Computed values

A 2D sheet of orthorhombic GeSe (4-layer slab) was studied in LDA, where its cleavage energy equals 0.5 J/m2.
A sheet of MoSTe in R3m (2 layers) was studied in r2SCAN+D3(BJ), where its cleavage energy equals 0.6 J/m2.